A Zn atom (bonded to 4 O; to 5 O without the defect; 2.45 Å from the defect) at an O vacancy (charge +2; the missing O was bonded to 3 In and 1 Zn; nearest metals In at 2.2 Å, In at 2.4 Å, Zn at 2.5 Å, In at 2.5 Å and Zn at 3.1 Å) in non-crystalline InGaZnO₄ was studied in DFT (r2SCAN) (remark: such values missed their lab check; a learned potential made the glass), where its ⁶⁷Zn C_Q equals 21.5 MHz and its electric-field-gradient (EFG) asymmetry η equals 0.82.